Q: What does LDA give for C7H5IO2 [P21] (at 1.5 GPa) (remark: doubtful)?
A: The hole mass (harmonic mean over directions) is 1.420 m_e.

Q: What does HSE06 give for Ca3GeO5 [P-43m, cubic] ((001)-plane biaxial strain: -0.5%)?
A: The density is 3.497 g/cm³, the mean distance to the nearest neighbour is 2.040 Å, the shortest distance from O to its first shell of neighbours is 1.739 Å, the longest distance from O to its first shell of neighbours is 2.644 Å and the strain normal to the (001) plane is 0.714 %.
When unstrained Ca3GeO5 (triclinic, P-1) is measured, the density is 3.55 g/cm³.

Task: estimate the PET-OMat-S (machine-learned potential) result for Au2CdGeS4 [Pmn21] (+0.8% biaxial strain in the (100) plane).
Answer: volume 25.5 Å³/atom

Q: What does SevenNet-0 (machine-learned potential) give for AgFeSnSe4 [Imma] (-1% biaxial strain in the (001) plane)?
A: The volume is 23.1 Å³/atom.

Task: estimate the LMBJ result for Mg3HgSSe3 [Pm, monoclinic].
Answer: hole mass (harmonic mean over directions) 0.607 m_e

Task: estimate the PBEsol+SOC result for Ca2Zn2GeSn [P-6m2, hexagonal].
Answer: theoretical band gap 0.00 eV

Task: estimate the HSE06 result for Ru2NiCu2Al5 [Cm].
Answer: formation energy -0.43 eV/atom

Q: What does N12 give for PtN2 [Pa-3, cubic] (under biaxial strain of -1.5% in the (111) plane, other dimensions fixed)?
A: The hole mass (harmonic mean over directions) is 0.281 m_e, the energy relative to the unstrained cell is 10.30 meV/atom and the mean in-plane stress, positive in tension is -11.79 GPa.